Calculated properties

r²SCAN run on barium aluminum silicide (BaAlSi) in P-6m2, no. 187 finished: field gradient Vzz at Al = 0.42 10²¹ V/m², asymmetry η of the gradient at Al = 0.00, quadrupole coupling of ²⁷Al = 1.47 MHz
r²SCAN run on BaAlN in P4/nmm finished: field gradient Vzz at Al = -6.96 10²¹ V/m², asymmetry η of the gradient at Al = 0.00, quadrupole coupling of ²⁷Al = 24.65 MHz
r²SCAN run on barium aluminum silicide (Ba3Al2Si3) in Cmcm, no. 63 finished: field gradient Vzz at Al = -0.80 10²¹ V/m², asymmetry η of the gradient at Al = 0.96, quadrupole coupling of ²⁷Al = 2.84 MHz